TaMoIrRh (No. 47) by r2SCAN => bulk elastic modulus 292 GPa
SiGe (P63mc) by GFN1-xTB (tight binding) => bulk elastic modulus 76 GPa
Sr$_{2}$UZnO$_{6}$ (No. 225) by PBEsol => bulk elastic modulus 128 GPa
Ti3Pt12Cu (P4/mmm) by PBEsol => bulk elastic modulus 263 GPa
CrIrTe (No. 63) by HSE06+D3(BJ) => bulk elastic modulus 90 GPa
ZnRhSi$_{2}$ (No. 59) by PBEsol => bulk elastic modulus 143 GPa
rock-salt neptunium nitride by r2SCAN (remark: doubtful) => bulk elastic modulus 176 GPa
WMoSi3C5 (R3m) by MACE-MPA-0 (machine-learned potential) => bulk elastic modulus 174 GPa
EuPtAl$_{2}$ (No. 166) by PBEsol => bulk elastic modulus 70 GPa
NiAlF$_{6}$ (No. 148) by PET-OMat-S (machine-learned potential) => bulk elastic modulus 50 GPa
Pd2Cd (P63/mmc) by PET-MAD-S 1.6 (machine-learned potential) => bulk elastic modulus 133 GPa
Mn$_{2}$Cu$_{3}$Al (No. 99) by PET-OMat-S (machine-learned potential) => bulk elastic modulus 111 GPa
PdCoNi$_{4}$ (No. 47) by MACE-MPA-0 (machine-learned potential) => bulk elastic modulus 201 GPa
MnFeCo3Ni2Pd (C2/c) by PET-OMat-S (machine-learned potential) => bulk elastic modulus 170 GPa
antiperovskite Sr3SnO (Pm-3m) by LDA => bulk elastic modulus 56 GPa
Ba$_{3}$SiS (No. 74) by MACE-MPA-0+D3(BJ) (machine-learned potential) => bulk elastic modulus 32 GPa
Ce$_{2}$FeGe$_{4}$ (No. 38) by PET-OMat-S (machine-learned potential) => bulk elastic modulus 77 GPa
Lu$_{3}$O (No. 193), on the lattice of Sc3O by SevenNet-0 (machine-learned potential) => bulk elastic modulus 170 GPa
KHgCl3 (Pm-3m) by PET-MAD-S 1.6 (machine-learned potential) => bulk elastic modulus 33 GPa
Y$_{3}$RuTl$_{3}$Ge$_{2}$ (No. 189) by PBEsol => bulk elastic modulus 86 GPa
Zn$_{2}$Hg$_{2}$SSe$_{3}$ (No. 156) by PBEsol => bulk elastic modulus 59 GPa
In$_{2}$CoNiSb$_{2}$ (No. 160) by MACE-MPA-0 (machine-learned potential) => bulk elastic modulus 75 GPa
InGa$_{2}$AlAs$_{4}$ (No. 111) by PBEsol => bulk elastic modulus 66 GPa
Cu$_{4}$Hg$_{2}$SnGeTe$_{8}$ (No. 38) by MACE-MPA-0 (machine-learned potential) => bulk elastic modulus 42 GPa